N dangling bond back-bonded to two Si atoms near the nitrided SiO$_2$/Si$_{0.75}$Ge$_{0.25}$(110) interface, with the Si$_{0.75}$Ge$_{0.25}$ strained to Si, 0.3 Å into the amorphous SiO2 from interface 2, total charge -1, reaction: N-H + H in a bond of the channel → bare N + H2 by HISS (remark: one path at one site in one model; the bonds that change differ from those named; not checked against measurements) -> forward reaction barrier 1.38 eV, reverse barrier 0.74 eV, reaction energy ΔE$_r$ (E$_{FS}$ − E$_{IS}$) 0.63 eV
regular Si-O bond in the near-interface region of SiO$_2$ on the (001) surface of Si$_{0.5}$Ge$_{0.5}$ strained to Si, 0.6 Å into the Si0.5Ge0.5 from interface 1, total charge 0, reaction: Si-O + NH3 → Si-NH2 + H-O by DFT (r2SCAN) (remark: one path at one site in one model; the bonds that change differ from those named; more than one step, with one saddle converged; not checked against measurements) -> forward reaction barrier 1.76 eV, reverse barrier 0.25 eV
near-interface O dangling bond bonded to two Al for a-Al$_2$O$_3$ on 1L-WSe$_2$, 1.3 Å into the amorphous Al2O3 from interface 1, total charge 0, reaction: O-H + H′2 → O-H′ + HH′ by r²SCAN+rVV10 (remark: one path at one site in one model; not checked against measurements) -> forward reaction barrier 0.79 eV, reverse barrier 0.79 eV, reaction energy ΔE$_r$ (E$_{FS}$ − E$_{IS}$) 0.00 eV
normal As-As bond close to the interface between Al$_2$O$_3$ and the As-terminated GaAs(001) surface, 1.5 Å into the GaAs from interface 2, the lower As-terminated (001) face of GaAs against Al2O3, total charge +1, reaction: among the atoms of As-H-As, a step that breaks As-H, As-As and O-Al and forms As-As, As-Al and O-H by DFT (r2SCAN) (remark: one path at one site in one model; a more direct path may be much lower; an end point may not be fully relaxed; more than one step, with one saddle converged; not checked against measurements) -> forward reaction barrier 2.41 eV
Si DB backed by three O atoms near the Si(110)/SiO$_2$ interface, 4.3 Å into the amorphous SiO2 from interface 2, total charge 0, reaction: Si-H + HCl → Si-Cl + H2 by hybrid DFT (HSE06) (remark: one path at one site in one model; the reactants have a lower arrangement; not checked against measurements) -> forward reaction barrier 1.04 eV, reaction energy ΔE$_r$ (E$_{FS}$ − E$_{IS}$) -1.52 eV
intact Hf-O bond near the interface of m-HfO$_2$(001) on amorphous SiO$_2$, 0.3 Å into the monoclinic HfO2 from interface 1, total charge 0, reaction: Hf-O + H2S → Hf-SH + H-O by RPBE (remark: one path at one site in one model; not checked against measurements) -> forward reaction barrier 0.55 eV, reverse barrier 0.44 eV, reaction energy ΔE$_r$ (E$_{FS}$ − E$_{IS}$) 0.11 eV
intact Al–Sn bond near the interface of amorphous Al$_2$O$_3$ on a SnO(001) substrate, 0.7 Å into the SnO from interface 1, total charge 0, reaction: Al-Sn + HF → Al-F + H-Sn by HSE06+D3(BJ) (remark: one path at one site in one model; may include a change elsewhere in the stack; more than one step, with one saddle converged; not checked against measurements) -> forward reaction barrier 1.59 eV
Si dangling-bond defect of the Si_2O≡Si type near the interface of HfO$_2$ on Si(001), 0.6 Å into the Si from interface 2, the lower (001) face of Si against HfO2, total charge 0, reaction: Si-H + H2O → Si-OH + H2 by hybrid DFT (HSE06) (remark: one path at one site in one model; more than one step, with one saddle converged; not checked against measurements) -> forward reaction barrier 1.71 eV, reverse barrier 2.49 eV